We ran PBE0@PBE on the zinc-blende GaN(110) surface (film thickness 6.4 Å) and found that its calculated band-gap energy is 3.3 eV. As measured, bulk GaN (cubic, F-43m) has a band gap of 3.3 eV. When tetragonal InKTe2 (space group #140) is calculated with PBEsol, the calculated band-gap energy is 0.9 eV. We ran HSE06 on rhombohedral FeBiLaScO6 (space group #146) (remark: not the ground state) and found that its calculated band-gap energy is 3.4 eV. When the orthorhombic NbTaHfC3(010) surface (space group #44) (film thickness 4.5 Å) is calculated with rev-vdW-DF2, the calculated band-gap energy is 0.0 eV. We ran HSE06@PBE on Li4Hf2MoWO12 (space group C2) and found that its calculated band-gap energy is 4.6 eV. When tetragonal Al3P2As (space group #119) is calculated with PBEsol, the calculated band-gap energy is 1.4 eV. When the trigonal AlAgS2(11-20) surface (space group #156) (film thickness 5.2 Å) is calculated with PBEsol, the calculated band-gap energy is 0.9 eV. When bulk AlAgS2 (chalcopyrite, I-42d) is measured, the band gap is 3.13 eV. When the tetragonal NiCoMn2(110) surface (space group #123) (film thickness 8.1 Å) is calculated with PBEsol, the calculated band-gap energy is 0.0 eV.